Calculated properties

MoF6→Si2Cl6→H2 thermal ALD of MoSi2 on Mo/Si-terminated tetragonal MoSi2 (110), doses: 10 Pa for 2 s then 100 Pa for 10 s then 100 Pa for 10 s, with 5 s purges by a mean-field microkinetic model on RPBE//rev-vdW-DF2 (worse than guessing on published processes) (remark: this model missed its lab check; some by-products' volatility is assumed; saturation is unsure, as dense layers rebuild the surface; no growth of MoSi2; that may be false, as this functional puts deposition too far uphill) → net GPC (Mo, 200 °C) 0.00 atoms/nm², net GPC (Si, 200 °C) 0.00 atoms/nm², net GPC (Mo, 300 °C) -0.018 atoms/nm², net GPC (Si, 300 °C) -0.036 atoms/nm²
thermal ALD cycle MoO2I2 / purge / N2H4 / purge for Mo on Mo(110), doses: 10 Pa for 2 s then 100 Pa for 10 s, with 5 s purges by a mean-field microkinetic model on rev-vdW-DF2 (worse than guessing on published processes) (remark: this model missed its lab check; saturation is unsure, as dense layers rebuild the surface; no growth of Mo, with solid MoO2 favoured; that may be false, as this functional puts deposition too far uphill) → net GPC (Mo, 400 °C) 0.00 atoms/nm²